DFT results

clean TiN(100) slab, surface Ti atom (bonded to 5 N, and to Si of the adsorbate; 0.1 Å below the adsorbate-free surface's top heavy atom; one of 2 alike) beside the adsorbed product of the step SiCl3* → SiCl2* + Cl* (earlier: Si2Cl6 dissociates at its bond to SiCl3; SiCl3 = trichlorosilyl), θ = 0.86 nm⁻² by r²SCAN+rVV10 (remark: the program warned about the relaxation's electronic state; the product may have lower forms) -> d_min(Ti–N) 1.98 angstrom, Ti-N bond length (max) 2.31 angstrom, interatomic distance of the Ti-Si bond (substrate to adsorbate) 2.46 angstrom